Crystal, Symmetry, System, Functional, Remark, Result, lab value
rhombohedral Sn₃PtS₇Te, R3m, "neutral sulfur vacancy (VS) (site 2 of 3), vs. pure elements, 24 atoms/cell", PET-OMAD-S (machine-learned potential), -, E_form 1.41 eV, -
Zr3Co2Zn, P4/mmm, "neutral Zn vacancy, 24-atom cell", PBEsol+DMFT, -, highest long-lived on-site d-electron moment in the paramagnetic (PM) phase 0.699 Bohr magnetons; maximum short-time (τ = 0) d-shell moment 1.554 Bohr magnetons, -
WRuNi2, I-4m2, "(100) surface, 3.7 Å film", GAM, doubtful: it includes the strain energy of another functional's geometry, specific surface energy 2.99 J m⁻², -
Ag4BiSb, F-43m, "neutral Bi-on-Sb antisite, 48-atom cell", r2SCAN, -, mean radial displacement of the defect's first coordination shell (positive outward) 0.015 angstrom; maximum change in position of a host atom 0.237 angstrom, -
triclinic Sc₃Te₂S₂, P-1, "phosphorus-on-sulfur substitution (PS), on 1 of 10 sublattice sites", PBEsol, -, mean density of states in a window of roughly ±0.4 eV centred on E_F 0.287 states/eV per atom, -
tetragonal cerium iron phosphide (CeFe₂P₂), I4/mmm, "lithium-on-cerium substitution (LiCe), on 1 of 5 sublattice sites", HSE06, -, mean density of states in a window of roughly ±0.4 eV centred on E_F 0.396 states/eV per atom, -
rhombohedral Sc₃RhPt₃ intermetallic, R-3, "palladium-on-rhodium substitution (PdRh) (14-fold site), on 1 of 4 sublattice sites", PBEsol, -, substitution energy -0.36 eV, -
tetragonal InGaBi₂ intermetallic, I-42d, -, PBEsol, without LO-TO splitting, highest-frequency Γ mode without LO–TO splitting 177 cm-1, -
(100)-oriented tetragonal Rb₂RuCl₅Br surface, I4mm, 3.5 Å slab, WC, -, magnetic moment 0.22 μB/atom, -
(100)-oriented tetragonal Sr₂Ti₂Bi₂OF₂ surface, I4/mmm, 6.1 Å slab, LDA, -, specific surface energy 1.16 J m⁻², -
IrRh3, Pmmm, "(110) surface, 8.8 Å film", LDA, doubtful, mean density of states in a window of roughly ±0.2 eV centred on E_F 1.416 states/eV per atom, -
orthorhombic rubidium copper vanadium sulfide (Rb₂CuVS₄), Fddd, "(010) slab, 13.2 Å slab", PBEsol, -, CBM depth below vacuum 3.58 eV, -
zircon-type yttrium chromate(V), -, -, BLYP, -, magnetic moment 0.17 μB/atom, -
orthorhombic Al₄N₃P, Cmc2₁, "neutral hydrogen interstitial (Hᵢ), vs. pure elements, 48 atoms/cell", LDA, doubtful: it includes the strain energy of another functional's geometry, E_form 1.25 eV, -
orthorhombic SrZnGa₂ intermetallic, Cmcm, "(001) slab, 10.1 Å slab", r2SCAN, -, average distance from each atom to its closest neighbor 2.751 angstrom; geometric slab thickness excluding atomic radii 9.182 angstrom; minimum nearest-neighbour distance 2.550 angstrom, -
CuMnBiSe3, P21/m, "(010) surface, 7.9 Å film", r2SCAN, not the ground state, maximum site-projected spin moment 4.416 Bohr magnetons, -
tantalum manganese sulfide (TaMn₂S₆), -, 2D sheet, PBEsol, -, mean density of states in a window of roughly ±0.4 eV centred on E_F 0.390 states/eV per atom; spin polarization around the Fermi energy -50.49 %; maximum site-projected spin moment 2.418 Bohr magnetons, -
monoclinic PbSnSTe, Cm, -, r2SCAN, -, formation energy per atom -0.45 eV/atom, -
rhombohedral RuPt intermetallic, R-3m, "(10-11) slab, 7.0 Å slab", HSE06, -, calculated band gap 0.00 eV, -
Sr2CuCrO3S, P4/nmm, "Ni substituting for Cu, 25% Ni", HSE06, "doubtful: the run may have ended in a false, metastable or unconverged electronic or spin state", calculated largest eigenvalue gap in the neighborhood of the Fermi level 1.102 eV; calculated HOMO-LUMO energy gap ΔE_HL 0.000 eV, -
cubic TaCo₂Cu intermetallic, Fm-3m, "manganese-on-tantalum substitution (MnTa), on 1 of 8 sublattice sites", PBEsol, -, mean density of states in a window of roughly ±0.4 eV centred on E_F 0.672 states/eV per atom; spin polarization around the Fermi energy 8.64 %; total magnetic moment per cell 3.221 Bohr magnetons; maximum site-projected spin moment 2.753 Bohr magnetons, -
Rh2O3(II)-type aluminum oxide, -, "iridium-on-aluminum substitution (IrAl), on 1 of 16 sublattice sites", r2SCAN, -, substitution energy 7.40 eV, -
Ta2WMn, P4/mmm, "(110) surface, 6.6 Å film", PBEsol, -, mean density of states in a window of roughly ±0.2 eV centred on E_F 1.057 states/eV per atom; spin polarization around the Fermi energy -3.71 %; maximum site-projected spin moment 1.314 Bohr magnetons, -
fcc nickel, -, -, PBEsol, -, magnetic moment 0.63 μB/atom, saturation moment per atom = 0.6 μB (bulk value)
(100)-oriented triclinic CuClI surface, P-1, 12.1 Å slab, HSE06, -, calculated band gap 0.00 eV, -
monoclinic MgZn₅SSe₅, Pm, "neutral zinc vacancy (VZn) (site 1 of 5), 24 atoms per supercell", PBEsol, doubtful, total magnetic moment per cell 0.169 Bohr magnetons; maximum site-projected spin moment 0.036 Bohr magnetons, -
L12 TiPt₃, Pm-3m, "scandium-on-platinum substitution (ScPt), on 1 of 24 sublattice sites", PBEsol, -, mean density of states in a window of roughly ±0.4 eV centred on E_F 0.720 states/eV per atom, -
triclinic KPH, P1, -, HSE06, -, calculated band gap 2.80 eV, -
trigonal titanium copper germanide (Ti₃Cu₄Ge₂), P31m, "neutral antisite germanium on the copper sublattice (GeCu) (12-fold site), 27 atoms per supercell", BEEF-vdW, -, mean density of states in a window of roughly ±0.4 eV centred on E_F 0.616 states/eV per atom, -
orthorhombic CoPt₅ intermetallic, Cmmm, -, HSE06, doubtful: it includes the strain energy of another functional's geometry, formation energy per atom -0.30 eV/atom, -
luzonite Cu₃AsS₄, -, "zinc-on-arsenic substitution (ZnAs), on 1 of 5 sublattice sites", r2SCAN, -, substitution energy -1.13 eV, -
tetragonal AgCu₂Al intermetallic, P4mm, "neutral aluminum vacancy (VAl), 32 atoms per supercell", r2SCAN+SOC, -, mean density of states in a window of roughly ±0.4 eV centred on E_F 0.276 states/eV per atom, -